Calculated properties

| crystal | space group | system | functional | remark | result |
|---|---|---|---|---|---|
| bare Si(111), with adatoms and rest atoms (2×2) | - | N atom (bonded to 2 C and Si, and to Si of the surface) of intact adsorbed SiMe3(NMe2), surface coverage 0.65 nm⁻² | r2SCAN on r2SCAN+rVV10 geometries | the real surface's full reconstruction is left out | Bader charge on N in the ground state -1.61 e; net Bader charge of the core-ionized nitrogen atom, core-hole charge included -1.39 e; ΔN_Bader of the adsorbate (core-hole state minus ground state, overestimates charge transfer) 0.20 |
| GaN(10-10), with one NH2 on each top Ga and one H on each top N | - | surface N atom (bonded to 3 H and Ga; donating an H bond to Cl, donating an H bond to N; 0.1 Å above the adsorbate-free surface's top heavy atom) beside reacted HCl (split into Cl (with no bond to the surface) and H (on N)), coverage 1.01 per nm² | r2SCAN on r2SCAN+rVV10 geometries | other products may be lower | Bader charge on N in the ground state -1.38 e; net Bader charge of the core-ionized nitrogen atom, core-hole charge included -1.33 e |
| monoclinic ZrO2 | P21/c | Ca on Zr's site next to N on O's site, charge +3, on the O site with 3 Zr at 2.05 to 2.16 Å, atom: N with 2 O at 1.26 to 1.30 Å and 2 Zr at 2.47 to 2.73 Å, part of the defect | r²SCAN | - | ground-state Bader charge of N 0.53 e |
| hydroxylated rutile SnO2(110), with 4.7 terminal OH and 4.7 bridging OH per nm² | - | N atom (in H3N2; bonded to 2 H and N; accepting an H bond from O, donating an H bond to O) of the adsorbed product of the step OH* + N2H4 → NHNH2* + H2O, coverage 0.78 per nm² | r2SCAN on r2SCAN+rVV10 geometries | the product may have lower forms | Bader charge on N in the ground state -0.86 e; net Bader charge of the core-ionized nitrogen atom, core-hole charge included -0.99 e; ΔN_Bader of the adsorbate (core-hole state minus ground state, overestimates charge transfer) 0.31 |
| monoclinic HfO₂(1̄11) hydroxylated to 2.3 bridged and 2.3 terminal OH groups/nm² | - | N atom (in C10H24N3W; bonded to C and W, and to Hf of the surface) of the adsorbed product of the step O-H* + W(NtBu)2(NMe2)2 → O-W(NtBu)2(NMe2)* + HNMe2, surface coverage 0.76 nm⁻² | r2SCAN on r2SCAN+rVV10 geometries | the product may have lower forms | Bader charge on N in the ground state -1.27 e; net Bader charge of the core-ionized nitrogen atom, core-hole charge included -1.18 e; ΔN_Bader of the adsorbate (core-hole state minus ground state, overestimates charge transfer) 0.30 |
| β-Si3N4(0001) with 6.0 NH2 and 6.0 NH per nm² | - | N atom (in C4H12N2Sb; bonded to 2 C and Sb; one of 2 alike) of the adsorbed product of the step N-H* + Sb(NMe2)3 → N-Sb(NMe2)2* + HNMe2, coverage 0.67 per nm² | r2SCAN on r2SCAN+rVV10 geometries | the product may have lower forms | Bader charge on N in the ground state -1.25 e |
| clean (110) surface of In₀.₅Ga₀.₅As | - | N atom (bonded to 2 C and Si, and to In of the surface) of intact adsorbed SiMe2(NMe2)2, surface coverage 0.69 nm⁻² | r2SCAN on r2SCAN+rVV10 geometries | the alloy is an ordered stand-in | Bader charge on N in the ground state -1.45 e; net Bader charge of the core-ionized nitrogen atom, core-hole charge included -1.31 e; ΔN_Bader of the adsorbate (core-hole state minus ground state, overestimates charge transfer) 0.22 |
| GaAs | - | nitrogen-magnesium pair (N_As–Mg_Ga), charge -1, atom: N with 3 Ga at 2.02 Å and 1 Mg at 2.12 Å, part of the defect | r²SCAN | - | ground-state Bader charge of N -1.52 e |
| clean (101̄0) surface of AlN | - | N atom (bonded to N and O) of intact adsorbed N2O, surface coverage 1.08 nm⁻² | r2SCAN on r2SCAN+rVV10 geometries | - | Bader charge on N in the ground state 0.17 e |
| α-cristobalite SiO2(101) with 4.9 single silanols per nm² | - | N atom (in C4H13N2O3Si; bonded to 2 C and Si) of the adsorbed product of the step O-SiH(NMe2)2* + O3 → O-Si(NMe2)2(OOOH)* (earlier: SiH(NMe2)3 binds at O-H and loses NMe2 as HNMe2), coverage 0.61 per nm² | r2SCAN on r2SCAN+rVV10 geometries | the product may have lower forms | Bader charge on N in the ground state -1.60 e; net Bader charge of the core-ionized nitrogen atom, core-hole charge included -1.34 e; ΔN_Bader of the adsorbate (core-hole state minus ground state, overestimates charge transfer) 0.08 |
| bare (100)-oriented germanium surface with asymmetric dimers in a primitive (2×2) pattern | - | N atom (in C6H18N3Zr; bonded to 2 C and Zr; one of 2 alike) of the adsorbed product of the step Zr(NMe2)4 → Zr(NMe2)3* + NMe2*, surface coverage 0.78 nm⁻² | r2SCAN on r2SCAN+rVV10 geometries | the product may have lower forms | Bader charge on N in the ground state -1.29 e; net Bader charge of the core-ionized nitrogen atom, core-hole charge included -1.21 e; ΔN_Bader of the adsorbate (core-hole state minus ground state, overestimates charge transfer) 0.36; range (max − min) of N 1s shifts over like atoms in the initial-state approximation 0.10 eV |